Calculated properties

| formula | space group | system | theory | remark | result |
|---|---|---|---|---|---|
| HfHCpCl adsorbed on Hf/N-terminated HfN(100) | - | - | rev-vdW-DF2 | this method missed its lab check | formation energy (against Hf(s), CH4(g), HCl(g) and H2(g)) 0.97 eV |
| one Cr atom on free-standing pristine monolayer 1H-WSe2, at 6% biaxial tension | - | where it lands, in a periodic sheet of 81 atoms | HSE06+rVV10 on r2SCAN+rVV10 geometries | the spin state depends on the k-mesh | highest filled level relative to the vacuum (on the atom's side) -4.50 eV; lowest empty level relative to the vacuum (on the atom's side) -4.19 eV |
| Si(100)-2×1 surface saturated with H–Si–Si–NH2 dimers, all oriented the same way within a row | - | surface N atom (bonded to 2 H and Si, and to Si of the adsorbate; donating an H bond to N; 0.1 Å below the adsorbate-free surface's top heavy atom) beside intact adsorbed SiH2I2, adsorbed at a surface density of 0.85 × 10¹⁴ per cm² | r2SCAN ΔSCF on r2SCAN+rVV10 geometries | its lab check passed, but had no case like this; at best metastable, as a reacted form is lower | core-level N 1s binding energy (from the vacuum level of the adsorbate-free surface, calibrated to one measured line) 403.25 eV |
| a-LaAlO3 | - | reaction Al-O + HCl → Al-Cl + H-O of one molecule with one Al-O bond, one site chosen for a low-lying TS, bond length 1.74 Å, attacked Al neighbors: 4 O, leaving O neighbors: 2 Al + 1 La, angles to the bond: 114°, 139° | PBE0-D3(BJ) on r2SCAN+rVV10 geometries | a learned potential made the glass; the molecule falls apart with no barrier; the attacked bond doesn't fully break | calculated gap of the cell at Γ (in the product) 6.16 eV |
| β-Si3N4 | P63/m | Nb on Si's site, charge -1, spin 1, about Cs symmetry, nucleus: Si with 4 N at 1.67 to 1.73 Å, 3.18 Å from the atom with the most spin | DD-PBE0 on HSE06 geometries | - | net spin on the atom (in its Voronoi cell) 0.010 electrons |
| indium oxide In2O3 | Ia-3 | C-type structure, uniaxial tensile stress along [111] | r2SCAN meta-GGA | - | strain energy (at 1% tensile strain) 0.7 meV/atom; strain energy (at 2.5% tensile strain) 4.3 meV/atom; strain energy (at 5% tensile strain) 16.5 meV/atom; strain energy (at 7.5% tensile strain) 35.6 meV/atom; strain energy (at 10% tensile strain) 60.0 meV/atom; strain energy (at 12.5% tensile strain) 87.7 meV/atom |
| α-TeO2 | P41212 | Se on O's site | HSE06 hybrid DFT | - | distance from the Se atom to its nearest neighbour, Te (charge -2) 2.48 Å; displacement of the Se atom from the lattice site (charge -2) 0.43 Å |
| freestanding (110)-oriented monoclinic HfO2 (P21/c) thin film with a thickness of 8 cation layers | - | double-sided HCl adsorption, 3 per side per 38 Å² cell | r2SCAN+rVV10 | the same calculation in HSE06 missed its lab check; sensitive to the arrangement of H; the k-mesh can miss a band edge | ionisation energy (from the bulk band edge, mean of both faces) 8.82 eV |
| Sc(Me-amd)3 adsorbed on Al/Sc-terminated Al3Sc(111) precovered with 6.9 H per nm² | - | 2.03 nm² cell, Me-amd: N,N'-dimethylacetamidinate | optB88-vdW//rev-vdW-DF2 | the same calculation in rev-vdW-DF2 missed its lab check on clean surfaces; the search may have missed a lower arrangement of the layer | adsorption energy (negative if bound) -2.20 eV |
| interstitial H near the interface of Si3N4 on Si(111) | - | 3.1 Å into the amorphous Si3N4 from interface 2, bonded to 2 Si at charge +1, bonded to 1 Si at charge -1 | HSE06 hybrid DFT | one site in one model; one charge is only metastable; includes a wider rearrangement of the stack; the H stays a proton, with its electrons on the stack's own atoms; not converged with the cell's size; this method missed its lab check; includes rebonding | vertical level above valence band of Si (charge 0 to +1) 0.50 eV; relaxation energy after the vertical transition (charge 0 to +1) 1.24 eV; mass-weighted displacement ΔQ between the charge states (+1/0) 11.9 amu^½ Å |
| amorphous oxide with a metal composition of In:Ga:Zn = 3:2:1 | - | O atom (bonded to 3 In and 1 Ga; 2.60 Å from the defect) at interstitial H (charge -1; as H on metal; nearest metals In at 1.8 Å, In at 1.9 Å, In at 2.7 Å, In at 3.0 Å and Zn at 3.2 Å) | r2SCAN meta-GGA | such values missed their lab check; a learned potential made the glass; usually not the lowest form at this charge | quadrupole coupling C_Q of ¹⁷O 4.44 MHz; field-gradient asymmetry η 0.50 |
| 4H-SiC | - | Sc(Si)–C(i) pair, Si_k site, net magnetic moment 0 μB when the charge is +3 and 1 μB when it is +2 | HISS + one-dimensional multiphonon theory with HSE06 coupling | the same atoms are lower as another defect; one charge is never the lowest (negative U); an unsure charge correction; the repulsion is overstated; such values missed their lab check badly, and real capture can be far faster | direct multiphonon capture cross-section at 300 K (hole capture at charge +2) 2.7e-20 cm² |